First-principles data

H-terminated Si(111) with 7.8 H per nm² replaced by F, one impact of a neutral 50 eV Ar atom, incident along the normal, aimed at a point 0.1 Å from the highest Si atom, on a line that passes 0.10 Å from F 1.6 Å above the top and 0.10 Å from Si at the top, slab at 0 K, at the moment of the greatest force on the projectile | r2SCAN molecular dynamics (remark: the slab is thin for this impact; one trajectory, not a mean) | depth of the projectile (below the host's highest atom, negative above it): -2.51 Å
Hf0.5Zr0.5O2:Sr,W (6.25 and 6.25 cat%, respectively) in the monoclinic P21/c phase, stress-free, one quasi-random Hf14Zr14Sr2W2O64 cell | HSE06 | mean static permittivity (at fixed strain): 21.1 | lowest principal static permittivity (at fixed strain): 16.9 | middle principal static permittivity (at fixed strain): 21.6 | highest principal static permittivity (at fixed strain): 24.7
amorphous In-Ga-Zn oxide (In:Ga:Zn = 3:2:1), In atom (bonded to 6 O; 2.92 Å from the defect) at interstitial H (charge -1; as H on metal; nearest metals Ga at 1.7 Å, In at 2.1 Å, In at 2.1 Å, In at 2.9 Å and Ga at 3.2 Å) | r²SCAN (remark: such values missed their lab check, which had only other elements; a learned potential made the glass; usually not the lowest form at this charge) | quadrupole coupling C_Q of ¹¹⁵In: 143 MHz | field-gradient asymmetry η: 0.64
diffusion of the interstitial C along the coincidence interface of RuAl(110) with Si-terminated 3C-SiC(111), matched at 13:20 surface cells, rotated by 16.1°, SiC strained by 0.8% and -1.3% | PBEsol (remark: the same calculation in r2SCAN missed its lab check; an idealized interface) | segregation energy from the same defect in bulk RuAl (negative if bound): -0.07 eV
single Rh_Si substitutional defect in the first atomic layer of CsCl-type RuSi(110) with mixed Ru/Si termination | r2SCAN+rVV10 on rescaled rev-vdW-DF2 geometries (remark: the same calculation in rev-vdW-DF2 missed its lab check on pure metals) | substitution energy (Rh taken from solid Rh, Si returned to solid Si): 1.99 eV | segregation energy (from the like site 4.2 Å deep, negative if this site is favored): -0.33 eV
AlSc (No. 221), Os-on-Al substitution (Os(Al)) | RPBE on r2SCAN geometries (remark: not checked against measurements) | solution energy (against bulk Os and bulk Al): -0.46 eV
NbAl3 (I4/mmm), Bi on Al's site, the lowest of the inequivalent sites | RPBE on r2SCAN geometries (remark: not checked against measurements) | solution energy (against bulk Bi and bulk Al): 2.46 eV
α-cristobalite SiO2(101) with 4.9 single silanols per nm², band of the Si-O stretch of OH bonded to Hf and Si (mixed with the torsion of OH bonded to Si; 2 modes per cell) at the reacting site before the step Hf-O-H* + InMe3 → Hf-O-InMe2* + CH4 (earlier: HfCl4 binds at O-H and loses Cl as HCl, then H2O replaces the grafted group's Cl with OH, releasing HCl (three times)), 1.6 nm² cell | r2SCAN+rVV10 | mean length of the stretching bonds: 1.668 Å | Cartesian force constant between the bond's two atoms (along the bond): 19.9 eV/Å² | share of the named motion in the band: 47 %